Formula, Theory, net magnetization [μB per atom]
scheelite lanthanum niobate, DFT (PBE), 0.00